Calculated properties

## Hf<sub>2</sub>Se<sub>6</sub>Zr (P-31m), at 3 gigapascals
PBE+D3(BJ) results
remark: without LO-TO splitting
highest-frequency Γ mode without LO–TO splitting: 244 cm-1

## ZrNbSi2 (Pmmm), at 5 GPa
DFT (PBEsol) results
remark: without LO-TO splitting
highest-frequency Γ mode without LO–TO splitting: 407 cm-1

## TaMoRe2 (P2/m)
PET-MAD-S 1.6 (machine-learned potential) results
remark: without LO-TO splitting
highest-frequency Γ mode without LO–TO splitting: 200 cm-1

## SrGa2TiO6 (R32)
SevenNet-l3i5 (machine-learned potential) results
remark: without LO-TO splitting
highest-frequency Γ mode without LO–TO splitting: 742 cm-1

## CGa<sub>2</sub>S (R-3m)
PET-MAD-S 1.6 (machine-learned potential) results
remark: without LO-TO splitting
highest-frequency Γ mode without LO–TO splitting: 479 cm-1

## zinc-blende AlP (F-43m)
r2SCAN meta-GGA results
remark: without LO-TO splitting
highest-frequency Γ mode without LO–TO splitting: 440 cm-1
experiment: zone-centre TO phonon 54.5 meV (zincblende)

## Ni<sub>4</sub>PtSi<sub>5</sub> (P4/mmm)
DFT (PBEsol) results
remark: without LO-TO splitting
highest-frequency Γ mode without LO–TO splitting: 365 cm-1

## N<sub>2</sub>SiZn (P-6m2)
vdW-DF-cx results
remark: without LO-TO splitting
highest-frequency Γ mode without LO–TO splitting: 718 cm-1

## AgCsF<sub>6</sub>InRb (F-43m)
PET-MAD-S 1.6 (machine-learned potential) results
remark: without LO-TO splitting
highest-frequency Γ mode without LO–TO splitting: 507 cm-1

## BaSrTi2O6 (P4/mmm)
PET-OMAD-S (machine-learned potential) results
remark: without LO-TO splitting
highest-frequency Γ mode without LO–TO splitting: 699 cm-1

## BiGaN<sub>2</sub> (R-3m)
MACE-MPA-0 (machine-learned potential) results
remark: without LO-TO splitting
highest-frequency Γ mode without LO–TO splitting: 435 cm-1

## BaInPt (P-6m2)
DFT (PBE) results
remark: without LO-TO splitting
highest-frequency Γ mode without LO–TO splitting: 150 cm-1